First-principles data

ferroelectric Pca2_1 Hf0.5Zr0.5O2(001) film sandwiched between Ti-terminated TiN(111) electrodes under short-circuit conditions, 8 cation planes thick, ordered alloy, rock-salt TiN strained to fit the film, abrupt single-domain model, polarization counted from cubic fluorite, with W in place of all the outermost cations and 1 O added for each outermost cation at its top interface, polarized away from the top interface, planes counted from the interface that the polarization points away from | r²SCAN+rVV10 (remark: not checked against measurements; the film became distorted at an interface) | LDOS at E_F (cation plane 7): 0.035 per eV per cation | LDOS at E_F (cation plane 8): 0.31 per eV per cation
hexagonal wurtzite Ga0.67Sc0.33N(0001) slab between the Ir-terminated (001) surfaces of two IrAl electrodes shorted together, film 8 cation planes thick, ordered alloy with zigzag chains of the rarer cation, CsCl-type IrAl electrodes strained to fit it, ideal sharp interfaces, uniformly polarized single domain, first plane at the interface the polarization points away from | r²SCAN+rVV10 (remark: not checked against measurements) | LDOS at E_F (cation plane 7): 0.021 per eV per cation | LDOS at E_F (cation plane 8): 0.066 per eV per cation
ferroelectric Pca2_1 Hf0.5Zr0.5O2(001) film sandwiched between O-terminated IrO2(100) electrodes under short-circuit conditions, 8 cation planes thick, ordered alloy, rutile IrO2 strained to fit the film, abrupt single-domain model, polarization counted from cubic fluorite, with 1/2 O removed and 1/2 F added for each outermost cation at its top interface, polarized away from the top interface, planes counted from the interface that the polarization points away from | r²SCAN+rVV10 (remark: not checked against measurements) | LDOS at E_F (cation plane 7): 0.0028 per eV per cation | LDOS at E_F (cation plane 8): 0.047 per eV per cation
a shorted capacitor of wurtzite AlN (0001) between TaC(110) electrodes, 8 cation planes thick, rock-salt TaC strained to fit the film, abrupt single-domain model, planes counted from the interface that the polarization points away from | r²SCAN+rVV10 (remark: not checked against measurements; an electrode reconstructed) | LDOS at E_F (cation plane 7): 0.0042 per eV per cation | LDOS at E_F (cation plane 8): 0.016 per eV per cation
w-Al0.67Sc0.33N(0001) capacitor (Pt(111) electrodes, shorted, V = 0), 8 cation planes thick, ordered alloy with zigzag chains of the rarer cation, fcc Pt strained to fit the film, abrupt single-domain model, with W in place of the metal of the electrode's first plane at its top interface, polarized toward the top interface, planes counted from the interface that the polarization points away from | r²SCAN+rVV10 (remark: not checked against measurements; an electrode reconstructed) | LDOS at E_F (cation plane 7): 0.0072 per eV per cation | LDOS at E_F (cation plane 8): 0.034 per eV per cation
ferroelectric o-phase (Pca21) ZrO2 (001) layer between two grounded Al (110) contacts, 8 cation planes thick, fcc Al strained to fit the film, abrupt single-domain model, polarization counted from cubic fluorite, polarized from bottom to top, with one O moved from the film's outermost layer into the electrode at the bottom interface, one per 80 Å², neutral cell, planes counted from the interface that the polarization points away from | r²SCAN+rVV10 (remark: not checked against measurements; the electrode is strained by up to 6.5%; an electrode reconstructed) | LDOS at E_F (cation plane 7): 0.026 per eV per cation | LDOS at E_F (cation plane 8): 0.20 per eV per cation
ferroelectric o-phase (Pca21) ZrO2 (001) layer between two grounded W (110) contacts, 8 cation planes thick, bcc W strained to fit the film, abrupt single-domain model, polarization counted from cubic fluorite, with 1/2 O removed and 1/2 F added for each outermost cation at its top interface, polarized away from the top interface, planes counted from the interface that the polarization points away from | r²SCAN+rVV10 (remark: not checked against measurements) | LDOS at E_F (cation plane 7): 0.0081 per eV per cation | LDOS at E_F (cation plane 8): 0.20 per eV per cation
tetragonal P4mm PbZr0.5Ti0.5O3(001) slab between two TiC(001) contacts held at the same potential, 17 cation planes thick, ending in (Zr,Ti)O2, ordered alloy, rock-salt TiC strained to fit the film, abrupt single-domain model, planes counted from the interface that the polarization points away from | r²SCAN+rVV10 (remark: not checked against measurements; the electrode is strained by up to 7.7%) | LDOS at E_F (cation plane 7): 3.5e-07 per eV per cation | LDOS at E_F (cation plane 8): 1.5e-07 per eV per cation | LDOS at E_F (cation plane 9): 3.2e-06 per eV per cation | LDOS at E_F (cation plane 10): 4.5e-06 per eV per cation | LDOS at E_F (cation plane 11): 6.7e-05 per eV per cation | LDOS at E_F (cation plane 12): 0.00015 per eV per cation